First-principles data

According to hybrid DFT (HSE06), a (001) slab of orthorhombic lanthanum nickel germanide LaNiGe2 in #62 (slab thickness = 5.2 Å) has a calculated energy gap of 0.00 eV.
At the DFT (PBEsol) level, a film, in (100) orientation, of SrMg2PtGa intermetallic (roughly 9 angstroms thick) shows a DOS within ~0.2 eV of EF of 0.548 states/eV per atom.
At the hybrid DFT (HSE06) level, the neutral ruthenium vacancy (site 3 of 3) in monoclinic Ru5Al6 intermetallic in #12 (33 atoms/cell) shows a DOS within ~0.4 eV of EF of 0.347 states/eV per atom.
At the DFT (r2SCAN) level, a neutral gallium-on-indium antisite defect (site 3 of 3) in monoclinic indium gallium antimonide In5GaSb6 in #3 (24-atom cell, μi = μi(pure element)) shows a formation enthalpy of 0.18 eV.
According to LAK, yttrium substituting for calcium in orthorhombic Sr2CaAu intermetallic in #63 (on 1 of 6 sublattice sites) (remark: doubtful: it includes the strain energy of another functional's geometry) has a substitution energy E_sub of 0.50 eV.
According to PET-MAD-S 1.6+D3(BJ) (machine-learned potential), a (010) slab of monoclinic Cd4HgS4Se in #8 (slab thickness = 8.3 Å) has a surface energy of 0.50 J m⁻².
At the hybrid DFT (HSE06) level, silicon substituting for aluminum in cubic Ag7Al intermetallic in #225 (on 1 of 4 sublattice sites) shows a DOS within ~0.4 eV of EF of 0.203 states/eV per atom.
At the N12 level, orthorhombic magnesium mercury sulfide MgHg2S3 in #36 shows an electron band mass of 0.15 m_e.
According to r2SCAN+SOC, trigonal Ca2IrZn6 intermetallic in #164 has a DOS within ~0.4 eV of EF of 0.355 states/eV per atom.
According to DFT (LDA), beryllium substituting for lithium in cubic lithium oxide Li2O in #225 (on 1 of 32 sublattice sites) (remark: doubtful: the moment doesn't fit the electron count, so bands are partly filled on this k-mesh) has a net spin magnetisation per cell of 0.703 μB and a maximum spin magnetic moment on a single atom of 0.007 μB.
At the hybrid DFT (HSE06) level, monoclinic Hg2As3Br in #15 shows a calculated widest gap in the density of states around EF of 1.487 eV and a calculated E_LUMO − E_HOMO of 1.487 eV.
According to r2SCAN+SOC, a (11-20) slab of rhombohedral Ga4BAs3Sb2 in #160 (slab thickness = 4.0 Å) has a surface energy of 0.50 J m⁻².